When a (100)-oriented S4TeZn5 surface [I-4, #82] (17.4 Å thick layer) is calculated with DFT-r2SCAN, the surface energy γ is 0.95 J m⁻². We ran DFT-HSE06 on a neutral Zr monovacancy in Ga2ZnZr [P4/mmm, #123] (32 atoms/cell) and found that its D(E) averaged from about 0.4 eV below to about 0.4 eV above EF is 0.259 states/eV per atom. When a neutral O vacancy (site 3 of 4) in HFeO2 [P1] (32-atom cell) is calculated with HISS, the calculated largest eigenvalue gap in the neighborhood of the Fermi level is 4.383 eV, the calculated highest occupied to lowest unoccupied eigenvalue gap is 4.383 eV, the net spin magnetization integrated over the cell is 0.000 μ_B and the maximum site-projected spin moment is 4.197 μ_B. When a (10-10)-oriented Ag2Cl6MnPb surface [R-3, #148] (7.7 Å thick layer) is calculated with DFT-HSE06, the calculated band gap is 4.29 eV. We ran DFT (LDA) on Cl6KNaSn2 [R3, #146] and found that its calculated largest eigenvalue gap in the neighborhood of the Fermi level is 3.139 eV and its calculated highest occupied to lowest unoccupied eigenvalue gap is 3.139 eV. We ran MACE-MPA-0+D3(BJ) (machine-learned potential) on TiVCoAl [F-43m] and found that its longitudinal sound speed in the polycrystalline material is 7.022 km/s, its transverse sound velocity vt of the polycrystalline aggregate is 3.676 km/s and its elastic-constant Debye temperature TD is 523.3 K. We ran DFT-r2SCAN on the (10-10) surface of Ca2Cu4SiGe [P-3m1] (3.5 Å film) and found that its surface energy γ is 1.39 J m⁻². We ran DFT-PBEsol on a neutral Si monovacancy (10-fold site) in HfSi6TiV8 [C2, #5] (32-atom supercell, elemental reference states) and found that its formation enthalpy is 3.44 eV. When MoP4Ta2W [P-6m2, #187] is calculated with DFT-PBEsol, the bulk modulus B is 230 GPa. When F6MoV [P4/mmm, #123] is calculated with DFT-PBEsol (remark: doubtful: two programs disagree under PBEsol), the D(E) averaged from about 0.4 eV below to about 0.4 eV above EF is 0.432 states/eV per atom and the spin polarization ratio near the Fermi energy is 95.39 %. We ran DFT-r2SCAN on a (10-11)-oriented Co4Pd surface [R-3m, #166] (4.4 Å thick layer) and found that its D(E) averaged from about 0.2 eV below to about 0.2 eV above EF is 0.813 states/eV per atom, its spin polarization ratio near the Fermi energy is -67.35 % and its maximum site-projected spin moment is 2.147 μ_B. When neutral Al on the Ni site in AgAl2Cu4Ni [R3m, #160] (32-atom supercell, elemental reference states) is calculated with DFT-PBEsol, the formation enthalpy is 0.35 eV. When H4Lu3O4ScSe4 [Cm, #8] is calculated with MACE-MPA-0+D3(BJ) (machine-learned potential), the heat of formation is -2.10 eV per atom. When the (110) surface of CoNi3Si4 [Pmc21] (8.5 Å film) is calculated with PET-OMat-S (machine-learned potential), the surface energy γ is 1.91 J m⁻². When AgCd2CuTi8 [Pmm2, #25] is calculated with HISS (remark: doubtful: it includes the strain energy of another functional's geometry), the E_mix (ref. Ti4CdAg and Ti4CdCu, both Pmmn) is 1.406 meV/atom. When the (010) surface of MgPb3S3Se [Cm] (4.1 Å film) is calculated with r2SCAN+rVV10, the electron affinity is 2.73 eV.